Formula, Symmetry, Theory, Result
monoclinic Ti6C2O3N, C2/m, r2SCAN, partial DOS of Ti 3d states at E_F per eV and Ti atom 0.79; partial DOS of C 2p states at E_F per eV and C atom 0.051; partial DOS of O 2p states at E_F per eV and O atom 0.083; partial DOS of N 2p states at E_F per eV and N atom 0.038
orthorhombic Al3Ru4Hf, Pmmm, r2SCAN, plasma frequency 5.15 eV; Fermi velocity v_F (rms) 4.40 ×10⁵ m/s; resistivity–mean free path product (ρλ) 9.66 ×10⁻¹⁶ Ω m²; lowest free-carrier plasma energy 4.12 eV; maximum Drude plasma frequency 6.42 eV; ρλ along the most favorable axis 6.50 ×10⁻¹⁶ Ω m²
BiSbTe2, P3m1, r2SCAN+rVV10, Bi 6s electron count per atom (filled states) 1.9; mean energy of the filled bismuth 6s states measured from the Fermi level -11.41 eV; Bi 6p electron count per atom (filled states) 2.8; mean energy of the filled bismuth 6p states measured from the Fermi level -3.83 eV; Sb 5s electron count per atom (filled states) 1.9; mean energy of the filled antimony 5s states measured from the Fermi level -9.33 eV
monoclinic GaSc3Te2, C2/m, r2SCAN, stiffness coefficient c46 14.7 GPa